DFT results

- amorphous In-Ga oxide (In:Ga = 3:1), In atom (neighbours O at 2.03, 2.09, 2.13 and 2.24 Å; nearest metal In at 2.90 Å; 2.02 Å from the defect) at an O vacancy holding one H (charge 0; as H on metal; the missing O was bonded to 2 In and 1 Ga; nearest metals In at 2.0 Å, In at 2.1 Å, In at 3.4 Å, In at 3.5 Å and In at 3.7 Å): LAK on r²SCAN geometries (remark: not checked against measurements; a learned potential made the glass; the isotropic part lacks core polarization; this form is never the stable one in HSE06) isotropic ¹¹⁵In hyperfine coupling 1433 MHz, principal ¹¹⁵In hyperfine value (smallest in size) 1362 MHz, principal ¹¹⁵In hyperfine value (middle in size) 1367 MHz, principal ¹¹⁵In hyperfine value (largest in size) 1570 MHz
- amorphous InGaZnO4 of low density (4.75 g/cm³), In atom (neighbours O at 2.12, 2.13, 2.27 and 2.28 Å; nearest metal Ga at 3.02 Å; 3.41 Å from the defect) with the most spin in its sphere at an O vacancy holding one H (charge 0; as H on metal; the missing O was bonded to 2 In and 1 Ga; nearest metals Ga at 1.7 Å, In at 2.7 Å, Zn at 3.3 Å, Ga at 3.3 Å and In at 3.4 Å): LAK on r²SCAN geometries (remark: not checked against measurements; a learned potential made the glass; the isotropic part lacks core polarization) isotropic ¹¹⁵In hyperfine coupling 6936 MHz, principal ¹¹⁵In hyperfine value (smallest in size) 6832 MHz, principal ¹¹⁵In hyperfine value (middle in size) 6835 MHz, principal ¹¹⁵In hyperfine value (largest in size) 7140 MHz
- amorphous In-Ga-Zn oxide (In:Ga:Zn = 1:3:2), In atom (neighbours O at 2.10, 2.14, 2.14, 2.23, 2.24 and 2.45 Å; nearest metal Ga at 3.09 Å; 2.8 Å from the defect) at interstitial H (charge 0; as H on metal; nearest metals Zn at 1.7 Å, Zn at 1.9 Å, Zn at 2.7 Å, In at 2.8 Å and Zn at 2.8 Å): HSE06 on r²SCAN geometries (remark: a learned potential made the glass; this method's Ga and In couplings were 30 to 70% too small in two measured radicals; the isotropic part lacks core polarization; this form is never the stable one in HSE06) isotropic ¹¹⁵In hyperfine coupling -24.8 MHz, principal ¹¹⁵In hyperfine value (smallest in size) -24.1 MHz, principal ¹¹⁵In hyperfine value (middle in size) -24.9 MHz, principal ¹¹⁵In hyperfine value (largest in size) -25.4 MHz
- amorphous indium zinc oxide with an atomic In:Zn ratio of 2:1, In atom (neighbours O at 2.08, 2.15, 2.18, 2.20, 2.26 and 2.31 Å; nearest metal Zn at 3.03 Å; 4.94 Å from the defect) at an O vacancy (charge +1; the missing O was bonded to 4 In; nearest metals In at 2.0 Å, In at 2.3 Å, In at 2.4 Å, In at 2.8 Å and Zn at 3.7 Å): HSE06 on r²SCAN geometries (remark: not checked against measurements; a learned potential made the glass; the structure isn't a minimum in HSE06; it may ionize in a larger cell; this method's Ga and In couplings were 30 to 70% too small in two measured radicals; the isotropic part lacks core polarization; this form is never the stable one in HSE06) isotropic ¹¹⁵In hyperfine coupling 64.1 MHz, principal ¹¹⁵In hyperfine value (smallest in size) 63.4 MHz, principal ¹¹⁵In hyperfine value (middle in size) 63.5 MHz, principal ¹¹⁵In hyperfine value (largest in size) 65.6 MHz
- amorphous phase of In-Ga-Zn-O with 1:4:1 cation stoichiometry, In atom (neighbours O at 2.08, 2.21, 2.25, 2.27 and 2.30 Å; nearest metal Ga at 2.76 Å; 2.13 Å from the defect) with the most spin in its sphere at an O vacancy (charge +1; the missing O was bonded to 1 In, 2 Ga and 1 Zn; nearest metals In at 2.1 Å, Ga at 2.4 Å, Zn at 2.6 Å, Ga at 2.8 Å and Zn at 3.2 Å): HSE06 on r²SCAN geometries (remark: not checked against measurements; a learned potential made the glass; this method's Ga and In couplings were 30 to 70% too small in two measured radicals; the isotropic part lacks core polarization; this form is never the stable one in HSE06) isotropic ¹¹⁵In hyperfine coupling 3937 MHz, principal ¹¹⁵In hyperfine value (smallest in size) 3842 MHz, principal ¹¹⁵In hyperfine value (middle in size) 3847 MHz, principal ¹¹⁵In hyperfine value (largest in size) 4121 MHz
- amorphous phase of In-Ga-Zn-O with 4:2:3 cation stoichiometry, In atom (neighbours O at 2.04, 2.08, 2.10, 2.11 and 2.25 Å; nearest metal Zn at 3.11 Å; 5.04 Å from the defect) at an O vacancy (charge +1; the missing O was bonded to 1 In, 1 Ga and 1 Zn; nearest metals Ga at 1.9 Å, Zn at 2.4 Å, In at 2.5 Å, Zn at 2.9 Å and In at 3.5 Å): HSE06 on r²SCAN geometries (remark: not checked against measurements; a learned potential made the glass; it may ionize in a larger cell; this method's Ga and In couplings were 30 to 70% too small in two measured radicals; the isotropic part lacks core polarization; this form is never the stable one in HSE06) isotropic ¹¹⁵In hyperfine coupling 127 MHz, principal ¹¹⁵In hyperfine value (smallest in size) 124 MHz, principal ¹¹⁵In hyperfine value (middle in size) 124 MHz, principal ¹¹⁵In hyperfine value (largest in size) 133 MHz
- amorphous In-Ga-Zn oxide (In:Ga:Zn = 1:2:1), In atom (neighbours O at 2.12, 2.18, 2.20, 2.20, 2.21 and 2.30 Å; nearest metal Zn at 3.11 Å; 6.17 Å from the defect) at an O vacancy holding one H (charge 0; as H on metal; the missing O was bonded to 1 In and 2 Ga; nearest metals Ga at 1.9 Å, In at 2.1 Å, Ga at 2.6 Å, Zn at 2.7 Å and In at 3.3 Å): LAK on r²SCAN geometries (remark: not checked against measurements; a learned potential made the glass; the isotropic part lacks core polarization; this form is never the stable one in HSE06) isotropic ¹¹⁵In hyperfine coupling 46.9 MHz, principal ¹¹⁵In hyperfine value (smallest in size) 44.3 MHz, principal ¹¹⁵In hyperfine value (middle in size) 44.5 MHz, principal ¹¹⁵In hyperfine value (largest in size) 52.0 MHz
- amorphous phase of In-Ga-Zn-O with 2:1:1 cation stoichiometry, In atom (neighbours O at 2.16, 2.21, 2.22, 2.24, 2.25 and 2.29 Å; nearest metal Ga at 3.13 Å; 4.91 Å from the defect) at an O vacancy (charge +1; the missing O was bonded to 1 In, 1 Ga and 1 Zn; nearest metals Zn at 1.7 Å, Ga at 2.0 Å, In at 2.2 Å, Ga at 2.8 Å and Zn at 3.5 Å): r²SCAN (remark: not checked against measurements; a learned potential made the glass; it may ionize in a larger cell; this method's Ga and In couplings were 30 to 70% too small in two measured radicals; the isotropic part lacks core polarization; this form is never the stable one in HSE06) isotropic ¹¹⁵In hyperfine coupling 51.0 MHz, principal ¹¹⁵In hyperfine value (smallest in size) 49.5 MHz, principal ¹¹⁵In hyperfine value (middle in size) 49.8 MHz, principal ¹¹⁵In hyperfine value (largest in size) 53.6 MHz
- amorphous In-Zn oxide (In:Zn = 1:3), In atom (neighbours O at 2.10, 2.10, 2.12, 2.21 and 2.27 Å; nearest metal Zn at 3.26 Å; 2.6 Å from the defect) at an O vacancy (charge +1; the missing O was bonded to 2 In and 2 Zn; nearest metals In at 1.8 Å, Zn at 2.3 Å, In at 2.6 Å, Zn at 3.2 Å and Zn at 3.3 Å): r²SCAN (remark: not checked against measurements; a learned potential made the glass; it may ionize in a larger cell; this method's Ga and In couplings were 30 to 70% too small in two measured radicals; the isotropic part lacks core polarization; this form is never the stable one in HSE06) isotropic ¹¹⁵In hyperfine coupling 82.0 MHz, principal ¹¹⁵In hyperfine value (smallest in size) 76.0 MHz, principal ¹¹⁵In hyperfine value (middle in size) 77.0 MHz, principal ¹¹⁵In hyperfine value (largest in size) 93.0 MHz
- amorphous phase of In-Ga-Zn-O with 4:1:1 cation stoichiometry, In atom (neighbours O at 2.04, 2.06, 2.20, 2.25, 2.43 and 2.45 Å; nearest metal Zn at 2.94 Å; 5.48 Å from the defect) at an O vacancy holding one H (charge 0; as H on metal; the missing O was bonded to 3 In and 1 Ga; nearest metals In at 1.8 Å, In at 1.9 Å, In at 2.5 Å, In at 3.3 Å and In at 3.4 Å): LAK on r²SCAN geometries (remark: not checked against measurements; a learned potential made the glass; it may ionize in a larger cell; the isotropic part lacks core polarization; this form is never the stable one in HSE06) isotropic ¹¹⁵In hyperfine coupling 44.4 MHz, principal ¹¹⁵In hyperfine value (smallest in size) 42.6 MHz, principal ¹¹⁵In hyperfine value (middle in size) 42.9 MHz, principal ¹¹⁵In hyperfine value (largest in size) 47.8 MHz
- amorphous In-Ga oxide (In:Ga = 1:5), In atom (neighbours O at 2.09, 2.12, 2.17, 2.22, 2.24 and 2.32 Å; nearest metal Ga at 3.21 Å; 3.74 Å from the defect) at an O vacancy holding one H (charge 0; as H on metal; the missing O was bonded to 1 In and 2 Ga; nearest metals In at 1.9 Å, Ga at 2.0 Å, Ga at 2.3 Å, Ga at 3.2 Å and Ga at 3.6 Å): LAK on r²SCAN geometries (remark: not checked against measurements; a learned potential made the glass; the isotropic part lacks core polarization; this form is never the stable one in HSE06) isotropic ¹¹⁵In hyperfine coupling -23.9 MHz, principal ¹¹⁵In hyperfine value (smallest in size) -23.3 MHz, principal ¹¹⁵In hyperfine value (middle in size) -23.7 MHz, principal ¹¹⁵In hyperfine value (largest in size) -24.7 MHz
- amorphous phase of In-Ga-Zn-O with 1:1:2 cation stoichiometry, In atom (neighbours O at 2.06, 2.07, 2.08, 2.17 and 2.23 Å; nearest metal Ga at 3.05 Å; 2.83 Å from the defect) at an O vacancy holding two H (charge +1; as two H on metals; the missing O was bonded to 1 In and 3 Zn; nearest metals Zn at 1.8 Å, Zn at 2.1 Å, In at 2.1 Å, Zn at 2.6 Å and Zn at 3.5 Å): LAK on r²SCAN geometries (remark: a learned potential made the glass; the isotropic part lacks core polarization; this form is never the stable one in HSE06) isotropic ¹¹⁵In hyperfine coupling -42.5 MHz, principal ¹¹⁵In hyperfine value (smallest in size) -41.4 MHz, principal ¹¹⁵In hyperfine value (middle in size) -42.3 MHz, principal ¹¹⁵In hyperfine value (largest in size) -43.7 MHz
- amorphous phase of In-Ga-Zn-O with 2:3:1 cation stoichiometry, In atom (neighbours O at 2.10, 2.12, 2.13, 2.25 and 2.27 Å; nearest metal Ga at 3.09 Å; 4.74 Å from the defect) at an O vacancy (charge +1; the missing O was bonded to 1 In, 1 Ga and 1 Zn; nearest metals In at 1.9 Å, Zn at 2.3 Å, Ga at 2.6 Å, In at 3.0 Å and In at 3.2 Å): LAK on r²SCAN geometries (remark: not checked against measurements; a learned potential made the glass; the isotropic part lacks core polarization; this form is never the stable one in HSE06) isotropic ¹¹⁵In hyperfine coupling 69.0 MHz, principal ¹¹⁵In hyperfine value (smallest in size) 67.6 MHz, principal ¹¹⁵In hyperfine value (middle in size) 67.8 MHz, principal ¹¹⁵In hyperfine value (largest in size) 71.7 MHz
- amorphous indium zinc oxide with an atomic In:Zn ratio of 1:2, In atom (neighbours O at 2.07, 2.14, 2.17 and 2.33 Å; nearest metal Zn at 3.01 Å; 2.53 Å from the defect) at an O vacancy (charge +1; the missing O was bonded to 1 In and 3 Zn; nearest metals Zn at 1.9 Å, Zn at 2.5 Å, In at 2.5 Å, Zn at 2.7 Å and Zn at 3.0 Å): HSE06 on r²SCAN geometries (remark: not checked against measurements; a learned potential made the glass; this method's Ga and In couplings were 30 to 70% too small in two measured radicals; the isotropic part lacks core polarization; this form is never the stable one in HSE06) isotropic ¹¹⁵In hyperfine coupling 1971 MHz, principal ¹¹⁵In hyperfine value (smallest in size) 1906 MHz, principal ¹¹⁵In hyperfine value (middle in size) 1908 MHz, principal ¹¹⁵In hyperfine value (largest in size) 2099 MHz
- amorphous indium zinc oxide with an atomic In:Zn ratio of 1:1, In atom (neighbours O at 2.11, 2.21, 2.22, 2.51 and 2.60 Å; nearest metal Zn at 3.08 Å; 1.88 Å from the defect) with the most spin in its sphere at an O vacancy (charge +1; the missing O was bonded to 4 In; nearest metals In at 1.9 Å, In at 2.2 Å, In at 2.7 Å, In at 2.7 Å and Zn at 3.1 Å): LAK on r²SCAN geometries (remark: not checked against measurements; a learned potential made the glass; it may ionize in a larger cell; the isotropic part lacks core polarization; this form is never the stable one in HSE06) isotropic ¹¹⁵In hyperfine coupling 3744 MHz, principal ¹¹⁵In hyperfine value (smallest in size) 3680 MHz, principal ¹¹⁵In hyperfine value (middle in size) 3684 MHz, principal ¹¹⁵In hyperfine value (largest in size) 3869 MHz
- amorphous phase of In-Ga-Zn-O with 3:1:1 cation stoichiometry, In atom (neighbours O at 2.08, 2.09, 2.24 and 2.37 Å; nearest metal Ga at 3.11 Å; 1.89 Å from the defect) with the most spin in its sphere at an O vacancy (charge +1; the missing O was bonded to 3 In and 1 Ga; nearest metals In at 1.9 Å, Ga at 2.0 Å, In at 2.7 Å, In at 2.7 Å and In at 3.6 Å): r²SCAN (remark: not checked against measurements; a learned potential made the glass; this method's Ga and In couplings were 30 to 70% too small in two measured radicals; the isotropic part lacks core polarization; this form is never the stable one in HSE06) isotropic ¹¹⁵In hyperfine coupling 2319 MHz, principal ¹¹⁵In hyperfine value (smallest in size) 2246 MHz, principal ¹¹⁵In hyperfine value (middle in size) 2251 MHz, principal ¹¹⁵In hyperfine value (largest in size) 2459 MHz